Computed values

When YB2C2 [P4/mbm] (wavelength: 633, thickness: 10) is calculated with r²SCAN, the contrast of the reflectance between polarisations at 633 nm is 22 points.